Simulation summary

Q: What does PBEsol give for a (101) slab of Zr5Ga3 (thickness: approx. 7 Å)?
A: The lattice parameter a is 10.79 Å, the cell length b is 12.03 Å, the average nearest-neighbor distance is 2.773 Å and the vertical distance between the top and bottom atoms is 5.695 Å.

Task: estimate the PBEsol result for a (010) slab of Co2Ni3As2 (slab thickness of about 11 Å, indexed in the ordered cell, Co atoms nearest the surface replaced with Fe).
Answer: net spin moment 0.43 μ_B/atom

Task: estimate the r2SCAN+D3(BJ) result for substitutional Mo on the Nb site in NbSe2Cl2 in P-1, no. 2 (1 in every 6 substituted).
Answer: M_tot per cell 1 Bohr magnetons and largest single-site spin moment (m_max) 0.919 Bohr magnetons

Q: What does PET-OMAD-S (machine-learned potential) give for Cd2Zn3S2Se3 in R3m, no. 160?
A: The ΔEf is -0.65 eV/atom.

Task: estimate the WC result for YGaSe2 (11-20) in R-3m, no. 166 (t_film = 6.0 Å) (remark: doubtful: it includes the strain energy of another functional's geometry).
Answer: specific surface energy 0.86 J/m^2

Task: estimate the vdW-DF-C09 result for Y3CBi in P4/mbm, no. 127.
Answer: average DOS within approximately ±0.2 eV of the Fermi level 0.655 states/eV per atom

Task: estimate the BEEF-vdW result for substitutional Sb on the Zn site in Hg2Zn2SeTe3 in P-4m2, no. 115 (1 in every 8 substituted) (remark: doubtful: it includes the strain energy of another functional's geometry).
Answer: ΔE_sub 1.83 eV

Q: What does Stillinger-Weber (force field) give for Cd4HgSe2Te3 in R3m?
A: The bulk modulus B is 46 GPa.